DFT results

zincblende GeSi [F-43m], temperature: 300
functional: r²SCAN+rVV10
lattice thermal conductivity along c at 300 K by the Boltzmann equation in r2SCAN: 136.47 W/(m K)

Cu2AuVSe4 [P31], temperature: 300
functional: r2SCAN meta-GGA
lattice thermal conductivity along c at 300 K by the Boltzmann equation in r2SCAN: 1.16 W/(m K)

AgScTe2 [R3m], temperature: 300
functional: r2SCAN meta-GGA
lattice thermal conductivity along c at 300 K by the Boltzmann equation in r2SCAN: 1.00 W/(m K)

GaGeCN [P3m1], temperature: 300
functional: r2SCAN meta-GGA
lattice thermal conductivity along c at 300 K by the Boltzmann equation in r2SCAN: 162.77 W/(m K)

MgBeSe2 [I-42d], temperature: 300
functional: r²SCAN+rVV10
lattice thermal conductivity along c at 300 K by the Boltzmann equation in r2SCAN: 16.98 W/(m K)
rise in the lattice thermal conductivity in r2SCAN with dispersion forces at 300 K with one isotope of each element: 9.8 %

PbNd3MgSb3O14 [R-3m], temperature: 300
functional: r2SCAN meta-GGA
lattice thermal conductivity along c at 300 K by the Boltzmann equation in r2SCAN: 2.61 W/(m K)

KAl2GeAs [P3m1], temperature: 300
functional: r²SCAN+rVV10
lattice thermal conductivity along c at 300 K by the Boltzmann equation in r2SCAN: 2.64 W/(m K)

Zn3GeAs2Se2 [P-4m2], temperature: 300
functional: r²SCAN+rVV10
lattice thermal conductivity along c at 300 K by the Boltzmann equation in r2SCAN: 11.94 W/(m K)

MgAl2SiN4 [Pmn21], temperature: 300
functional: r2SCAN meta-GGA
lattice thermal conductivity along c at 300 K by the Boltzmann equation in r2SCAN: 105.92 W/(m K)

PbThTe3 [Fddd], temperature: 300
functional: r2SCAN meta-GGA
lattice thermal conductivity along c at 300 K by the Boltzmann equation in r2SCAN: 0.65 W/(m K)

Ac2S3 [R-3c], temperature: 300
functional: r2SCAN meta-GGA
lattice thermal conductivity along c at 300 K by the Boltzmann equation in r2SCAN: 3.13 W/(m K)

B2AsP [I-42d], temperature: 300
functional: r2SCAN meta-GGA
lattice thermal conductivity along c at 300 K by the Boltzmann equation in r2SCAN: 263.31 W/(m K)
rise in the lattice thermal conductivity in r2SCAN at 300 K with one isotope of each element: 4.3 %

CsTlBa2V2O8 [P21], temperature: 300
functional: r2SCAN meta-GGA
lattice thermal conductivity along c at 300 K by the Boltzmann equation in r2SCAN: 0.51 W/(m K)

Zr4O5N2 [Cc], temperature: 300
functional: r2SCAN meta-GGA
lattice thermal conductivity along c at 300 K by the Boltzmann equation in r2SCAN: 4.03 W/(m K)

Be2AlAsSe2 [Cmc21], temperature: 300
functional: r2SCAN meta-GGA
lattice thermal conductivity along c at 300 K by the Boltzmann equation in r2SCAN: 43.37 W/(m K)

ZnBeTe2 [R3m], temperature: 300
functional: r²SCAN+rVV10
lattice thermal conductivity along c at 300 K by the Boltzmann equation in r2SCAN: 19.69 W/(m K)
rise in the lattice thermal conductivity in r2SCAN with dispersion forces at 300 K with one isotope of each element: 8.3 %

Ge2OsTe2 [P21/c], temperature: 300
functional: r²SCAN+rVV10
lattice thermal conductivity along c at 300 K by the Boltzmann equation in r2SCAN: 10.84 W/(m K)

Ag2BeSiTe4 [I-4], temperature: 300
functional: r2SCAN meta-GGA
lattice thermal conductivity along c at 300 K by the Boltzmann equation in r2SCAN: 1.44 W/(m K)

IrGeAs [Pmn21], temperature: 300
functional: r²SCAN+rVV10
lattice thermal conductivity along c at 300 K by the Boltzmann equation in r2SCAN: 24.05 W/(m K)

LiGa2Al3O8 [P4332], temperature: 300
functional: r2SCAN meta-GGA
lattice thermal conductivity along c at 300 K by the Boltzmann equation in r2SCAN: 29.03 W/(m K)

Cs2Cd3Te4 [Ibam], temperature: 300
functional: r²SCAN+rVV10
lattice thermal conductivity along c at 300 K by the Boltzmann equation in r2SCAN: 0.44 W/(m K)

Ta2SiTe4 [P-1], temperature: 300
functional: r²SCAN+rVV10
lattice thermal conductivity along c at 300 K by the Boltzmann equation in r2SCAN: 18.39 W/(m K)

GaSiSe [P-3m1], temperature: 300
functional: r²SCAN+D4
lattice thermal conductivity along c at 300 K by the Boltzmann equation in r2SCAN: 1.75 W/(m K)

ScSbO4 [P21/c], temperature: 300
functional: r2SCAN meta-GGA
lattice thermal conductivity along c at 300 K by the Boltzmann equation in r2SCAN: 23.94 W/(m K)